DFT results

CCC* + C* formation from the star isomer of C4* on the (0001) surface of ruthenium, star-C4: three bare carbon atoms around a fourth by optB88-vdW//rev-vdW-DF2 (remark: the same calculation in rev-vdW-DF2 missed its lab check) => activation barrier from the adsorbed reactant 0.67 eV
decomposition of adsorbed AlH(N(CH3)3) into adsorbed Al(N(CH3)3) and an adsorbed H atom on W(110) by rev-vdW-DF2 (remark: this method missed its lab check) => activation barrier from the adsorbed reactant 0.10 eV
elementary step C2H2* + * → CHC* + H* on Rh(111) by r2SCAN+rVV10//rev-vdW-DF2 (remark: the same calculation in rev-vdW-DF2 missed its lab check; the slab's lower magnetic state isn't used) => activation barrier from the adsorbed reactant 0.93 eV, energy of the transition state relative to the gas-phase reactant -2.22 eV
the reaction cyclo[CH(O)CH2CH2CHCHCH]* → chd* + O* on Mo(110), chd: 1,3-cyclohexadiene by rev-vdW-DF2 (remark: this method missed its lab check) => activation barrier from the adsorbed reactant 0.36 eV
surface reaction AlHCl_ads → AlCl_ads + H_ads on NiAl(110), Al/Ni termination by optB88-vdW//rev-vdW-DF2 (remark: the same calculation in rev-vdW-DF2 missed its lab check) => activation barrier from the adsorbed reactant 0.08 eV
conversion of the ring species cyclo[C(CH2CH3)(SiI)CHCHCHCH]* to cyclo[C(CH2CH3)(Si)CHCHCHCH]* with release of I* onto Ni/Si-terminated NiSi(111) by RPBE//rev-vdW-DF2 (remark: the saddle has no imaginary mode on a rigid slab; the surface itself rearranges; the barrier may be too low, as DFT didn't follow the whole path) => activation barrier from the adsorbed reactant 0.13 eV
the reaction TiCpCl2* → TiCl2* + (Cp)* on Si-terminated C49-TiSi2(021) (axes a < c < b) by rev-vdW-DF2 (remark: this method missed its lab check; the surface itself rearranges; a much lower path may exist; DFT didn't follow the whole path) => activation barrier from the adsorbed reactant 1.83 eV
CH2CHCH2(ads) → CH2CHCH(ads) + H(ads) on Si-terminated PtSi(011) (axes b < a < c) by rev-vdW-DF2 (remark: this method missed its lab check) => activation barrier from the adsorbed reactant 1.10 eV
H atom transfer from adsorbed CH3CHCH2 to the Al-terminated θ-CuAl2(001) surface, leaving CH3CHCH* by rev-vdW-DF2 (remark: this method missed its lab check) => activation barrier from the adsorbed reactant 1.38 eV, energy of the transition state relative to the gas-phase reactant 0.29 eV
CH2CCH* dissociation to CHCCH* + H* over ε-TaN(10-11) with N termination by rev-vdW-DF2 (remark: this method missed its lab check) => activation barrier from the adsorbed reactant 1.70 eV
reaction AlCpCl2* → AlCpCl* + Cl* on Al-terminated Al3Ti(110) by optB88-vdW//rev-vdW-DF2 (remark: the same calculation in rev-vdW-DF2 missed its lab check; the top lies below the separated reactants or products) => activation barrier from the adsorbed reactant 0.17 eV, energy of the transition state relative to the gas-phase reactant -2.01 eV
SiH2CH3_ads → SiHCH3_ads + H_ads on silicon-terminated tetragonal MoSi2(112) by rev-vdW-DF2 (remark: this method missed its lab check; the saddle has no imaginary mode on a rigid slab) => activation barrier from the adsorbed reactant 0.26 eV
elementary step CH3N(CH3)CH2C(CH2)O* + * → CH3N(CH3)CHC(CH2)O* + H* on Cu(111) by optB88-vdW//rev-vdW-DF2 (remark: the same calculation in rev-vdW-DF2 missed its lab check) => activation barrier from the adsorbed reactant 0.92 eV
the reaction Al(C2H5)I2* → Al(C2H5)I* + I* on Al/Sc-terminated Al3Sc(111) by rev-vdW-DF2 (remark: this method missed its lab check) => activation barrier from the adsorbed reactant 0.14 eV, energy of the transition state relative to the gas-phase reactant -2.22 eV
the reaction CoH* → Co* + H* on Si-terminated CoSi2(111) by r2SCAN+rVV10//rev-vdW-DF2 (remark: the same calculation in rev-vdW-DF2 missed its lab check) => activation barrier from the adsorbed reactant 0.00 eV
reaction Al(Me-amd)(CH3)* → Al(CH3)* + Me-amd* on Al-terminated RuAl(100), Me-amd: N,N'-dimethylacetamidinate by r2SCAN+rVV10//rev-vdW-DF2 (remark: the same calculation in rev-vdW-DF2 missed its lab check) => activation barrier from the adsorbed reactant 0.72 eV
Cl transfer from adsorbed SiCl3N(C(CH3)(NCH(CH3)2))(CH(CH3)2) to the Co/Si-terminated CoSi(100) surface (forming SiCl2N(C(CH3)(NCH(CH3)2))(CH(CH3)2)* and Cl*) by rev-vdW-DF2 (remark: this method missed its lab check; a lower, chelated state may have been missed) => activation barrier from the adsorbed reactant 0.49 eV
surface reaction CH2NH2_ads → CHNH2_ads + H_ads on TiN(100), N/Ti termination by optB88-vdW//rev-vdW-DF2 (remark: the same calculation in rev-vdW-DF2 missed its lab check) => activation barrier from the adsorbed reactant 1.64 eV
the reaction CH3NH* → CH3N* + H* on Ni(111) by r2SCAN+rVV10//rev-vdW-DF2 (remark: the same calculation in rev-vdW-DF2 missed its lab check) => activation barrier from the adsorbed reactant 0.68 eV
IrF6* → IrF5* + F* on Ir(111) precovered with 5.8 F/nm², lateral cell area: 1.03 nm² by optB88-vdW//rev-vdW-DF2 (remark: the same calculation in rev-vdW-DF2 missed its lab check on clean surfaces' barriers) => activation barrier from the adsorbed reactant 0.31 eV, energy of the transition state relative to the gas-phase reactant -2.08 eV, energy of the transition state less that on the clean surface, both relative to the gas 0.26 eV
formation of Al(Cp)* and CH3CH(CH2)CH3* from Al(CH3CH(CH2)CH3)(Cp)* over the mixed Al/Co-terminated (110) facet of CoAl by r2SCAN+rVV10//rev-vdW-DF2 (remark: the same calculation in rev-vdW-DF2 missed its lab check; the program warned about an electronic state; a much lower path may exist; the slab's lower magnetic state isn't used) => activation barrier from the adsorbed reactant 1.76 eV
surface reaction CH4_ads → CH3_ads + H_ads on IrAl(110), Al/Ir termination by RPBE//rev-vdW-DF2 => activation barrier from the adsorbed reactant 0.93 eV, energy of the transition state relative to the gas-phase reactant 0.98 eV
formation of Mo(HCl)(NH2)Cl3* from Mo(NH3)Cl4* on the Mo/N-terminated (001) surface of β-Mo2N by optB88-vdW//rev-vdW-DF2 (remark: the same calculation in rev-vdW-DF2 missed its lab check) => activation barrier from the adsorbed reactant 1.42 eV
surface reaction Al(CH3)ClF_ads → Al(CH3)Cl_ads + F_ads on RhAl(110), Al/Rh termination by rev-vdW-DF2 (remark: this method missed its lab check) => activation barrier from the adsorbed reactant 0.77 eV, energy of the transition state relative to the gas-phase reactant -1.13 eV